Calculated properties

At the RPBE level, AlN (space group P63mc) (wurtzite structure, in hydrostatic tension) shows a hydrostatic tensile stress at a mean linear strain of 0.8% of 4.25 GPa, a hydrostatic tensile stress at a mean linear strain of 2% of 9.83 GPa, a hydrostatic tensile stress at a mean linear strain of 4% of 17.3 GPa, a hydrostatic tensile stress at a mean linear strain of 6% of 22.9 GPa, a hydrostatic tensile stress at a mean linear strain of 8% of 27.0 GPa and a hydrostatic tensile stress at a mean linear strain of 10% of 29.8 GPa.

At the RPBE level, NiAl (space group Pm-3m) (in hydrostatic tension) (remark: past the first instability in r2SCAN) shows a hydrostatic tensile stress at a mean linear strain of 10% of 22.6 GPa, a hydrostatic tensile stress at a mean linear strain of 12% of 23.7 GPa, a hydrostatic tensile stress at a mean linear strain of 14% of 24.3 GPa, a hydrostatic tensile stress at a mean linear strain of 16% of 24.3 GPa, a hydrostatic tensile stress at a mean linear strain of 18% of 23.8 GPa and a hydrostatic tensile stress at a mean linear strain of 20% of 23.0 GPa.

At the RPBE level, GaAs (space group F-43m) (in hydrostatic tension) shows a hydrostatic tensile stress at a mean linear strain of 12% of 8.21 GPa, a hydrostatic tensile stress at a mean linear strain of 14% of 8.30 GPa, a hydrostatic tensile stress at a mean linear strain of 16% of 8.24 GPa and a hydrostatic tensile stress at a mean linear strain of 18% of 8.09 GPa.

According to r²SCAN, HfO2 (space group P21/c) (baddeleyite structure, axes a < b < c, β = 100°, in hydrostatic tension) (remark: past the peak, where the crystal may have given way) has a hydrostatic tensile stress at a mean linear strain of 3.2% of 12.7 GPa.

According to GGA-PBEsol, Ta (space group Im-3m) (in hydrostatic tension) has a hydrostatic tensile stress at a mean linear strain of 0.8% of 4.76 GPa, a hydrostatic tensile stress at a mean linear strain of 2% of 11.0 GPa, a hydrostatic tensile stress at a mean linear strain of 4% of 19.6 GPa and a hydrostatic tensile stress at a mean linear strain of 6% of 26.0 GPa.

At the GGA-PBEsol level, Ir (space group Fm-3m) (in hydrostatic tension) (remark: past the first instability in r2SCAN) shows a hydrostatic tensile stress at a mean linear strain of 8% of 49.2 GPa, a hydrostatic tensile stress at a mean linear strain of 10% of 52.7 GPa, a hydrostatic tensile stress at a mean linear strain of 12% of 54.2 GPa, a hydrostatic tensile stress at a mean linear strain of 14% of 54.3 GPa, a hydrostatic tensile stress at a mean linear strain of 16% of 53.3 GPa and a hydrostatic tensile stress at a mean linear strain of 18% of 51.6 GPa.

At the r²SCAN level, Ga2O3 (space group C2/m) (β-gallia-type structure, axes b < c < a, β = 104°, in hydrostatic tension) (remark: past the peak, where the crystal may have given way; past the first instability in r2SCAN) shows a hydrostatic tensile stress at a mean linear strain of 5% of 5.92 GPa.

At the GGA-PBEsol level, C (space group Fd-3m) (in hydrostatic tension) shows a hydrostatic tensile stress at a mean linear strain of 0.8% of 10.3 GPa, a hydrostatic tensile stress at a mean linear strain of 2% of 24.0 GPa, a hydrostatic tensile stress at a mean linear strain of 4% of 42.5 GPa, a hydrostatic tensile stress at a mean linear strain of 6% of 56.7 GPa, a hydrostatic tensile stress at a mean linear strain of 8% of 67.2 GPa and a hydrostatic tensile stress at a mean linear strain of 10% of 74.7 GPa.

At the r²SCAN level, TaN (space group P-6m2) (WC-type structure, in hydrostatic tension) (remark: past the first instability in r2SCAN) shows a hydrostatic tensile stress at a mean linear strain of 12% of 58.1 GPa, a hydrostatic tensile stress at a mean linear strain of 14% of 59.5 GPa, a hydrostatic tensile stress at a mean linear strain of 16% of 59.8 GPa, a hydrostatic tensile stress at a mean linear strain of 18% of 59.2 GPa and a hydrostatic tensile stress at a mean linear strain of 20% of 57.9 GPa.

At the GGA-PBEsol level, CoSi2 (space group Fm-3m) (fluorite-type structure, in hydrostatic tension) shows a hydrostatic tensile stress at a mean linear strain of 0.8% of 4.40 GPa, a hydrostatic tensile stress at a mean linear strain of 2% of 10.1 GPa, a hydrostatic tensile stress at a mean linear strain of 4% of 17.4 GPa, a hydrostatic tensile stress at a mean linear strain of 6% of 21.9 GPa, a hydrostatic tensile stress at a mean linear strain of 8% of 25.0 GPa and a hydrostatic tensile stress at a mean linear strain of 10% of 27.0 GPa.

According to r²SCAN, LiNbO3 (space group R3c) (LiNbO3-type structure, in hydrostatic tension) (remark: past the first instability in r2SCAN) has a hydrostatic tensile stress at a mean linear strain of 4.5% of 9.20 GPa, a hydrostatic tensile stress at a mean linear strain of 5% of 9.33 GPa, a hydrostatic tensile stress at a mean linear strain of 5.5% of 9.40 GPa, a hydrostatic tensile stress at a mean linear strain of 6% of 9.43 GPa, a hydrostatic tensile stress at a mean linear strain of 7% of 9.08 GPa and a hydrostatic tensile stress at a mean linear strain of 8% of 8.83 GPa.

At the RPBE level, Ru (space group P63/mmc) (in hydrostatic tension) shows a hydrostatic tensile stress at a mean linear strain of 0.8% of 6.65 GPa, a hydrostatic tensile stress at a mean linear strain of 2% of 15.1 GPa, a hydrostatic tensile stress at a mean linear strain of 4% of 25.9 GPa, a hydrostatic tensile stress at a mean linear strain of 6% of 33.3 GPa and a hydrostatic tensile stress at a mean linear strain of 8% of 38.1 GPa.

At the GGA-PBEsol level, Mo (space group Im-3m) (in hydrostatic tension) (remark: past the first instability in r2SCAN) shows a hydrostatic tensile stress at a mean linear strain of 6% of 33.6 GPa, a hydrostatic tensile stress at a mean linear strain of 8% of 39.3 GPa, a hydrostatic tensile stress at a mean linear strain of 10% of 43.0 GPa, a hydrostatic tensile stress at a mean linear strain of 12% of 45.3 GPa, a hydrostatic tensile stress at a mean linear strain of 14% of 46.3 GPa and a hydrostatic tensile stress at a mean linear strain of 16% of 46.5 GPa.

At the r²SCAN level, SiO2 (space group P3121) (α-quartz structure, in hydrostatic tension) (remark: the structure may change to another form before the highest stress) shows a hydrostatic tensile stress at a mean linear strain of 10% of 22.2 GPa, a hydrostatic tensile stress at a mean linear strain of 12% of 25.8 GPa, a hydrostatic tensile stress at a mean linear strain of 14% of 28.4 GPa, a hydrostatic tensile stress at a mean linear strain of 16% of 30.2 GPa, a hydrostatic tensile stress at a mean linear strain of 18% of 31.3 GPa and a hydrostatic tensile stress at a mean linear strain of 18.5% of 31.5 GPa.